Simulation summary

compound & space group & method & HSE06+SOC band gap [eV] & valence-band-edge spin splitting calculated with HSE06 [meV] & linear spin-splitting coefficient at the valence band maximum (HSE06) [eV Å] & Rashba-like share of the spin pattern at the top of the valence band (HSE06 hybrid functional) [%] & spin splitting at the bottom of the conduction band with the HSE06 hybrid functional [meV] & coefficient of the k-linear term in the conduction-band-edge spin splitting calculated with HSE06 [eV Å] \\
\hline
Mg6Bi3As & R-3, #148 & HSE06 with spin-orbit coupling & 0.37 & 0.000 & 0.00 & 0.00 & 0.000 & 0.00 \\